DFT results

Ba6SrYb2Al6O18 (R-3m) / r2SCAN meta-GGA / net magnetic moment μ: 0.00 μB/atom
Mg2NiZnGeSi (Pmm2) / r2SCAN meta-GGA / net magnetic moment μ: 0.00 μB/atom
Tc5W2Ge2 (I4/mmm) / GGA-PBEsol / net magnetic moment μ: 0.00 μB/atom
Be3TeSe2 (Imm2) / r2SCAN+rVV10 / net magnetic moment μ: 0.00 μB/atom
Bi4Hf3CsSb (Pmmm) / r2SCAN meta-GGA / net magnetic moment μ: 0.00 μB/atom
SnIn2ZnP4 (P-42m) / r2SCAN+rVV10 / net magnetic moment μ: 0.00 μB/atom
ZnCuYAsP (P3m1) / r2SCAN meta-GGA / net magnetic moment μ: 0.00 μB/atom
CuLaO2 (Pa-3) / r2SCAN+U / net magnetic moment μ: 0.00 μB/atom
Y6BeI12 (R-3) / GGA-PBEsol / net magnetic moment μ: 0.00 μB/atom
CoFe3Si4 (P31) / r2SCAN meta-GGA / net magnetic moment μ: 0.39 μB/atom
Cs2K2CuCdSnAs (Pmma) / r2SCAN meta-GGA / net magnetic moment μ: 0.00 μB/atom
NiNaF5 (P212121) / r2SCAN meta-GGA / net magnetic moment μ: 0.00 μB/atom
IrLa2Te (R-3m) / r2SCAN meta-GGA / net magnetic moment μ: 0.00 μB/atom
YTlSe2 (R-3m) / r2SCAN+rVV10 / net magnetic moment μ: 0.00 μB/atom
Si5C2N4 (P31m) / HSE06 hybrid DFT / net magnetic moment μ: 0.00 μB/atom
SnSc3N (Pm-3m) / GGA-PBEsol / net magnetic moment μ: 0.00 μB/atom
Mg7Ge2Bi2 (Fd-3m) / HSE06 hybrid DFT / net magnetic moment μ: 0.00 μB/atom
In6Ga (P21/c) / r2SCAN meta-GGA / net magnetic moment μ: 0.00 μB/atom
GeTa2O6 (C2/c) / r2SCAN meta-GGA / net magnetic moment μ: 0.00 μB/atom
RhAc3O7 (Cmcm) / r2SCAN meta-GGA (remark: the magnetic order is undecided) / net magnetic moment μ: 0.18 μB/atom
WPd4 (I4/m) / r2SCAN meta-GGA / net magnetic moment μ: 0.00 μB/atom
Te5Se (P2/c) / r2SCAN meta-GGA / net magnetic moment μ: 0.00 μB/atom
CuCaP (P63/mmc) / r2SCAN meta-GGA / net magnetic moment μ: 0.00 μB/atom
Y4BS3 (Cmmm) / GGA-PBEsol / net magnetic moment μ: 0.00 μB/atom
Ag4MgCdGe2Te8 (P-4) / r2SCAN meta-GGA / net magnetic moment μ: 0.00 μB/atom
ζ′-SnAu5 / r2SCAN meta-GGA / net magnetic moment μ: 0.00 μB/atom
ZnCaNI (Pbca) / r2SCAN+rVV10 / net magnetic moment μ: 0.00 μB/atom
V2Mo3H (I-4m2) / GGA-PBEsol / net magnetic moment μ: 0.00 μB/atom
NbMn3O8 (P2) / HSE06 hybrid DFT (remark: the magnetic order is undecided) / net magnetic moment μ: 0.17 μB/atom
CdMgBaAs2 (P4/nmm) / HSE06+D3 / net magnetic moment μ: 0.00 μB/atom
TiRaO3 (R3m) / r2SCAN meta-GGA / net magnetic moment μ: 0.00 μB/atom
Ga4ZnTaHfGe (P2) / r2SCAN meta-GGA / net magnetic moment μ: 0.00 μB/atom